{"formula": "In₄Se₃S", "sg": "R3m, no. 160", "case": "carriers: electrons", "xc": "HSE06 hybrid DFT", "HSE06 minimum same-k energy spacing from the lowest conduction band to the next near the conduction band minimum (up to 5 eV) [eV]": 0.52}
{"formula": "NbO(AsO₄)", "sg": "P4/n, no. 85", "case": "carriers: electrons", "xc": "HSE06 hybrid DFT", "HSE06 minimum same-k energy spacing from the lowest conduction band to the next near the conduction band minimum (up to 5 eV) [eV]": 0.50}
{"formula": "Ag2BeSiS4", "sg": "I-4", "xc": "HSE06 hybrid DFT", "HSE06 minimum same-k energy spacing from the lowest conduction band to the next near the conduction band minimum (up to 5 eV) [eV]": 0.04}
{"formula": "CuGeAsS", "sg": "Pca2₁, no. 29", "case": "carriers: electrons", "xc": "HSE06 hybrid DFT", "HSE06 minimum same-k energy spacing from the lowest conduction band to the next near the conduction band minimum (up to 5 eV) [eV]": 0.04}
{"formula": "Ga4GeSb2Se", "sg": "I-42m", "xc": "HSE06 hybrid DFT", "HSE06 minimum same-k energy spacing from the lowest conduction band to the next near the conduction band minimum (up to 5 eV) [eV]": 0.97}
{"formula": "Ag2CdSiS4", "sg": "Pmn21", "xc": "HSE06 hybrid DFT", "HSE06 minimum same-k energy spacing from the lowest conduction band to the next near the conduction band minimum (up to 5 eV) [eV]": 1.16}
{"formula": "Ga₅P₃Se₃", "sg": "Cc, no. 9", "case": "carriers: electrons", "xc": "HSE06 hybrid DFT", "HSE06 minimum same-k energy spacing from the lowest conduction band to the next near the conduction band minimum (up to 5 eV) [eV]": 0.00}
{"formula": "BiCuO₂", "sg": "P2₁/m, no. 11", "xc": "HSE06 hybrid DFT", "HSE06 minimum same-k energy spacing from the lowest conduction band to the next near the conduction band minimum (up to 5 eV) [eV]": 1.44, "mean intralayer effective mass of electrons with the HSE06 hybrid functional [m0]": 0.61}
{"formula": "TlSnI₃", "sg": "Cmcm, no. 63", "xc": "HSE06 hybrid DFT", "HSE06 minimum same-k energy spacing from the lowest conduction band to the next near the conduction band minimum (up to 5 eV) [eV]": 0.36}
{"formula": "Ga₂GeTe", "sg": "I4̄2d, no. 122", "xc": "HSE06 hybrid DFT", "HSE06 minimum same-k energy spacing from the lowest conduction band to the next near the conduction band minimum (up to 5 eV) [eV]": 0.01}
{"formula": "CdGa₄Sb₄Se", "sg": "R3m, no. 160", "xc": "HSE06 hybrid DFT", "HSE06 minimum same-k energy spacing from the lowest conduction band to the next near the conduction band minimum (up to 5 eV) [eV]": 0.21}
{"formula": "AgHg₂GaSe₄", "sg": "Cm, no. 8", "xc": "HSE06 hybrid DFT", "HSE06 minimum same-k energy spacing from the lowest conduction band to the next near the conduction band minimum (up to 5 eV) [eV]": 0.88}